* (11$\bar{2}$0)-oriented ordered Sc$_{0.75}$In$_{0.25}$N surface (R$\bar{3}$m), 4.9 Å slab: LDA E$_{vac}$ − E$_{F}$ 4.07 eV
* (001)-oriented ordered Sn$_{0.5}$Ge$_{0.5}$ surface (Pmma), H-capped slab of thickness 18.8 Å: r2SCAN E$_{vac}$ − E$_{F}$ 4.62 eV